When a substitutional bismuth impurity at the lead site (BiPb) in Pb2AlNbO6 (lead aluminum niobium oxide) [Fm-3m, no. 225] (1 out of 8) is calculated with DFT-PBEsol (remark: doubtful), the net magnetic moment of the simulation cell (spin only) is 0.482 μ_B and the maximum local spin moment is 0.062 μ_B. When a neutral magnesium monovacancy (VMg) (site 1 of 3) in Mg5Ni3O8 (magnesium nickel oxide) [R-3m, no. 166] (supercell size: 32 atoms, reference: pure elements) is calculated with DFT-PBEsol (remark: doubtful: two programs disagree under PBEsol), the formation energy E_f is 5.83 eV. When the (11-20) surface of CoPd [P-6m2] (4.0 Å film) is calculated with DFT-HSE06 (remark: doubtful), the vacuum work function is 4.34 eV. We ran DFT-r2SCAN on Ru6TaMo5Ni4 intermetallic [Fmm2, no. 42] and found that its volume per atom is 13.7 Å3/atom. We ran DFT-HSE06 on a neutral beryllium monovacancy (VBe) in Sr3BeN2O [P4/mmm, no. 123] (supercell size: 28 atoms, reference: pure elements) (remark: doubtful: it includes the strain energy of another functional's geometry) and found that its formation energy E_f is 5.07 eV. We ran LDA (VWN) on TaSe2 (tantalum selenide) [P-6m2, no. 187] and found that its mean density of states in a window of roughly ±0.4 eV centred on E_F is 0.682 states/eV per atom. When a neutral Ca-on-Al antisite in CaCuZnAl [R3m] (32-atom cell) is calculated with AM05, the mean density of states in a window of roughly ±0.4 eV centred on E_F is 0.442 states/eV per atom. We ran rVV10 on a substitutional boron impurity at the tin site (BSn) in tetragonal SnO (1 out of 16) and found that its mean density of states in a window of roughly ±0.4 eV centred on E_F is 0.125 states/eV per atom.